Formula	Functional	Remark	log10 k_des(200 °C) in s⁻¹	log10 k_des(300 °C) in s⁻¹	log10 k_des(400 °C) in s⁻¹
Al(CH3)2Cl_ads on ruthenium (0001)	detailed balance with unit sticking on rev-vdW-DF2	this method missed its lab check on binding energies; some starts fell apart, so it may be short-lived	-1.3	2.1	4.4
MoOBr3 adsorbed on Si-terminated tetragonal MoSi2(112)	detailed balance with unit sticking on optB88-vdW//rev-vdW-DF2	the same calculation in rev-vdW-DF2 missed its lab check on binding energies; some starts fell apart, so it may be short-lived	-18.6	-12.0	-7.5
CO_ads on molybdenum (110)	detailed balance with unit sticking on rev-vdW-DF2	this method missed its lab check on binding energies	-4.7	-1.1	1.4